Simulation summary

- adsorbate-free Ru(0001) against model SiOCH (methylated a-SiO2, 2.8 Si-bound CH3 and 1.4 OH per square nanometre), initial uptake of bis(ethylcyclopentadienyl)ruthenium after the inhibitor pentanenitrile (100 Pa; a layer with a one-molecule gap in each cell wherever it stays), precursor pressure of 10 Pa: transition-state theory on r2SCAN+rVV10 (no better than guessing on published processes) (remark: this method missed its lab check on sticking probabilities; first steps on ideal surfaces, not a film's selectivity; one patch of a glass that a learned potential made; the slab may have a lower form; this approach missed its lab check on selectivity; uptake on Ru(0001) is rough; uptake on SiOCH may be too high) base-10 logarithm of the uptake rate on Ru(0001) relative to SiOCH at 250 °C 16.4, base-10 logarithm of the uptake rate on Ru(0001) relative to SiOCH at 350 °C 12.9
- gaseous SiMe2(nBu), name: butyldimethylsilicon: ωB97M-V//ωB97X-D3(BJ) Si 3p character of the vertically ionized orbital 64 %, H 1s character of the vertically ionized orbital 11 %, Si 3s character of the vertically ionized orbital 11 %, C 2p character of the vertically ionized orbital 9 %, r_rms (ionized orbital, vertical ionization) 1.8 Å
- amorphous 1:1:2 indium-gallium-zinc oxide, Ga atom (bonded to 4 O; 3.96 Å from the defect) (the lower in shift of 2 such) at an O vacancy holding two H (charge 0; as two H on metals; the missing O was bonded to 3 In and 1 Zn; nearest metals In at 2.1 Å, Zn at 2.3 Å, In at 2.5 Å, In at 2.6 Å and Zn at 3.4 Å): r2SCAN (remark: not checked against measurements; a learned potential made the glass; includes a lasting rearrangement of the glass; with the core hole its sign may differ) Ga 1s binding energy shift in the initial-state approximation, relative to the Ga mean in the pristine film -0.19 eV, initial-state ΔBE(Ga 1s) vs. the same atom without the defect -0.12 eV
- SiO2/Si(001) interface (model 2), Si dangling bond (backed by three Si, a model of the Pb1 centre) near the interface, 1.1 Å into the Si from interface 2, total charge 0, reaction: Si• + H2 → Si-H + H: LC-ωPBE + transition-state theory with a kT/h prefactor (remark: one path at one site in one model; the released atom ends up bonded, not free; the same calculation in HSE06 missed its lab check) base-10 logarithm of the zero-point-corrected forward rate in s⁻¹ at 125 °C -2.4, base-10 logarithm of the zero-point-corrected forward rate in s⁻¹ at 400 °C 4.1, log10 of the reverse-reaction rate per second with zero-point vibrational energy correction, 125 °C 3.1, log10 of the reverse-reaction rate per second with zero-point vibrational energy correction, 400 °C 7.4